With PBEsol ΔSCF on r2SCAN+rVV10 geometries, we obtain for a surface Cu atom (bonded to 9 Cu, and to F of the adsorbate; level with the adsorbate-free surface's top heavy atom; one of 3 alike) beside reacted ClF (split into F (on Cu) and Cl (on Cu)) on pristine Cu(111) (θ = 1.14 nm⁻²) (remark: its lab check passed, but had no case like this; other products may be lower) a Cu 2p3/2 binding energy (referenced to the Fermi level, calibrated to one measured line) of 932.36 eV and a binding energy offset of the copper 2p3/2 photoemission peak from the substrate's own peak of -0.45 eV.